DFT results

* freestanding (111)-oriented ZrO2 thin film 3 cation layers thick, cut from the ferroelectric orthorhombic Pca2_1 phase, polar axis along c, 1×2 supercell, 1 O²⁻ transferred from the negative to the positive surface per 92 Å²: r²SCAN+rVV10 (remark: the same calculation in HSE06 missed its lab check; the k-mesh can miss a band edge) bulk-based ionization potential (IP) of the positive polar face 7.23 eV, ionisation energy from the bulk band edge (polarisation's negative face) 7.11 eV
* freestanding (010)-oriented monoclinic HfO2 (P21/c) thin film with a thickness of 5 cation layers, nothing adsorbed on either face: one-shot HSE06 on r²SCAN+rVV10 orbitals and geometries (remark: not checked against measurements; it may have no barrier to the lower form; only metastable; the k-mesh can miss a band edge) ionization energy of the surface with the higher vacuum level 8.59 eV, ionisation energy on the lower-vacuum-level side 8.52 eV, depth of the conduction band minimum below the higher of the two surface vacuum levels 3.52 eV, electron affinity Eea of the termination with the lower vacuum energy 3.44 eV, calculated bandgap (counting any surface states) 5.07 eV
* a free-standing (001) film of 6 cation layers cut from polar orthorhombic (Pca21) Hf0.5Zr0.5O2, polar axis c, Hf and Zr in alternate planes, at +3% biaxial strain, with 1 × (OH⁻ added on the positive face and H⁺ added on the negative face) per 28 Å² cell: HSE06 on r²SCAN+rVV10 geometries (remark: not checked against measurements; sensitive to the arrangement of H; the k-mesh can miss a band edge) ionisation energy EI on the P+ side 7.60 eV, ionization energy of the negative polar surface 6.83 eV, EA of the positively polarized surface 2.64 eV, E_vac − E_CBM at the negative polar face 1.87 eV, calculated bandgap (counting any surface states) 4.96 eV